Calculated properties

crystal  space group  method  calculated band gap [eV]
VFeNiGa  I4̄m2, no. 119  r2SCAN  0.00
Bi₂CdO₆  P321, no. 150  r2SCAN  0.17
Ca₂Ni₉O₁₃  C2/m, no. 12  HSE06  0.00
HfPdSi  Pnma, no. 62  HSE06  0.00
YMgInTe₃  Cmcm, no. 63  HSE06  1.63
C₁₅H₁₄O₇  P2₁, no. 4  HSE06  4.44
KBrF₅  C2/c, no. 15  HSE06  0.00
RbTlCaCl₆  P312, no. 149  HSE06  3.75
Ce₅YS₆  C2/m, no. 12  HSE06  0.00
K₄CrO₅  I4, no. 79  r2SCAN  1.50
Cs₂PbMgBr₆  Fm3̄m, no. 225  HSE06  3.83
CuMg₅Ni₂O₈  P4/mmm, no. 123  r2SCAN+U  0.00